low-density a-InGaZnO4 model with ρ = 5.24 g·cm⁻³, O atom (of a hydroxyl; neighbours In at 2.22 Å (which has 5 O), In at 2.25 Å (6 O), In at 2.30 Å (5 O); H at 0.969 Å; 0.97 Å from the defect) at interstitial H (charge +1; as a hydroxyl; nearest metals In at 2.6 Å, In at 2.7 Å, In at 2.7 Å, Zn at 2.7 Å and Zn at 3.6 Å)
functional: LAK with a full core hole on r²SCAN geometries
remark: such values missed their lab check; a learned potential made the glass
shift of the onset of the O K-edge absorption (relative to the same atom without the defect): 2.03 eV
shift of the centroid of the O K-edge absorption (relative to the same atom without the defect): 0.88 eV

hydroxylated wurtzite ZnO(0001), with 5.6 bridging OH per nm², reaction O-H* + O-GaMe2* → (O)2GaMe* + CH4 (later ligand exchange; following O-H* + GaMe3 → O-GaMe2* + CH4; the grafted Ga is bonded to one O and one OH of the surface), 1.08 nm² cell
functional: r²SCAN+rVV10
remark: may be largely strain; the polar slab has an unscreened field
length of the new Ga-O bond in the product: 1.87 Å

hexagonal La2O3 in P-3m1, La-site Re
functional: DD-RSH-CAM
emission width at 300 K (electron capture at charge +3): 0.86 eV

α-Al2O3 in R-3c, Bi on Al's site, neutral, averaged over directions
functional: PBEsol (partly with r²SCAN force constants) + T-matrix and Boltzmann transport
remark: the same calculation in r2SCAN missed its lab check; may not be converged in the phonon mesh
threshold defect concentration (lowering the lattice thermal conductivity at 300 K by 10%): 1.2e+19 cm⁻³
threshold defect concentration (lowering the lattice thermal conductivity at 300 K by 50%): 2e+20 cm⁻³

AlN, defect pair of Al-site Zn and an interstitial H atom, q = 0, C3v
functional: RPBE at r²SCAN's lattice
bond length H-N (at the defect): 1.020 Å

free pair of neutral indium and iridium atoms, spin-polarized (unrestricted), lowest state found
functional: scalar-relativistic r²SCAN
expectation value of S² (1.5 Å apart): 0.00
expectation value of S² (1.6 Å apart): 0.00
expectation value of S² (1.8 Å apart): 2.02
expectation value of S² (2 Å apart): 2.03
expectation value of S² (2.2 Å apart): 2.04
expectation value of S² (2.4 Å apart): 2.02

methylated amorphous SiO2 with 2.8 Si-CH3/nm² and 1.4 OH/nm² (model of SiOCH), reaction C8H18O3P* + H2 → OctPO3H2 + H* at a full inhibitor layer of octylphosphonic acid (bound by OctPO3H2 + OH* → PC8H18O3* + H2O; 0.7 per nm²), simulation cell cross-section 1.45 nm²
functional: ωB97M-V//r²SCAN+rVV10
remark: r2SCAN+rVV10 missed its lab check on layers' densities and losses; crowded by its periodic images; one patch of a glass that a learned potential made; the slab may have a lower form
activation barrier (from the adsorbed state): 1.71 eV
transition-state energy (relative to the separated reactants): 1.55 eV

gaseous MoCp2(NH2)2, name: diamidobis(cyclopentadienyl)molybdenum
functional: binary-encounter-Bethe (BEB) theory on Hartree-Fock orbitals with an ωB97M-V threshold
remark: not checked against measurements; Hartree-Fock's electronic state may differ from DFT's
total electron-impact ionization cross section at 8 eV: 0.558 Å²
total electron-impact ionization cross section at 10 eV: 1.84 Å²
total electron-impact ionization cross section at 12 eV: 3.78 Å²
total electron-impact ionization cross section at 15 eV: 7.06 Å²
total electron-impact ionization cross section at 20 eV: 13.6 Å²
total electron-impact ionization cross section at 30 eV: 23.3 Å²

decomposition of adsorbed Al(acac) to adsorbed Al and adsorbed acac on the (111) surface of rhodium, acac: acetylacetonate
functional: harmonic transition-state theory on r²SCAN+rVV10//rev-vdW-DF2
remark: the same calculation in rev-vdW-DF2 missed its lab check on barriers; the slab's lower magnetic state isn't used
log10 of the forward rate constant in s⁻¹ (200 °C): -5.3
log10 of the forward rate constant in s⁻¹ (300 °C): -2.5
log10 of the forward rate constant in s⁻¹ (400 °C): -0.4
log10 of the backward rate constant in s⁻¹ (300 °C, per site at unit coverages): 8.7

(111)-oriented TiN with O on every N site of the next growth layer and H attached to one of every three such O atoms, C atom (in C4H12N, which has no bond to the surface; bonded to 2 H and 2 C; one of 2 alike) of reacted BuNH2 (turned into C4H12N (with H from the slab, with no bond to the surface)), coverage 1.08 × 10¹⁴ cm⁻²
functional: RPBE ΔSCF on r²SCAN+rVV10 geometries
remark: its lab check passed, but had no case like this; an idealized termination; other products may be lower; the hole is probably overscreened in this small cell; a charge-transfer final state, so the main line may lie higher
core-level C 1s binding energy (from the Fermi level, calibrated to one measured line): 286.47 eV

wurtzite AlN with 16.7% Mg and 8.33% Ta on the cation sublattice, film orientation (0001), 0% biaxial strain, single quasi-random Al36Mg8Ta4N48 supercell, mono-domain
functional: r2SCAN
remark: not checked against measurements
elastic constant C11: 339 GPa
elastic constant C12: 131 GPa
elastic constant C13: 110 GPa
elastic constant C33: 285 GPa
elastic constant C44: 105 GPa

gas-phase reaction P(CF3)3⁻ → P(CF3)2 + CF3⁻
functional: ωB97M-V//ωB97X-D3(BJ)
remark: not checked against measurements
dissociation energy at 0 K: 1.86 eV

gas-phase reaction As(NHtBu)3 → As(NH2)(NHtBu)2 + Me2C=CH2
functional: ωB97M-V//PBE0-D3(BJ)
remark: not checked against measurements
activation enthalpy at 298 K (one step): 278.9 kJ/mol
Gibbs energy of activation at 298 K and 1 bar (one step): 277 kJ/mol
Gibbs energy of activation at 500 K and 1 bar (one step): 276 kJ/mol
Gibbs energy of activation at 700 K and 1 bar (one step): 275 kJ/mol

surface reaction pentane-2,4-dionate(a) → CH3CCHC(CH3)O(a) + O(a) over Al/Rh-terminated RhAl(110), acac: acetylacetonate
functional: harmonic transition-state theory on RPBE//rev-vdW-DF2
log10 of the forward rate constant in s⁻¹ (200 °C): 8.2
log10 of the forward rate constant in s⁻¹ (300 °C): 9.0
log10 of the forward rate constant in s⁻¹ (400 °C): 9.5
log10 of the backward rate constant in s⁻¹ (300 °C, per site at unit coverages): 6.5

adsorbed CH on the Hf/N-terminated (100) surface of HfN, cell cross-section 1.03 nm^2
functional: rev-vdW-DF2
remark: not checked against measurements; lies above a mixture of thinner and denser layers in rev-vdW-DF2; the program warned about an electronic state
mean formation energy per adsorbate (3.9 per nm², against CH4(g) and H2(g)): 2.00 eV

*CHNH2 → *CNH2 + *H on NbSi2(10-12) (Si-terminated)
functional: harmonic transition-state theory on optB88-vdW//rev-vdW-DF2
remark: the same calculation in rev-vdW-DF2 missed its lab check on barriers; the surface itself rearranges
log10 of the forward rate constant in s⁻¹ (200 °C): 5.3
log10 of the forward rate constant in s⁻¹ (300 °C): 6.7
log10 of the forward rate constant in s⁻¹ (400 °C): 7.7
log10 of the backward rate constant in s⁻¹ (300 °C, per site at unit coverages): 5.7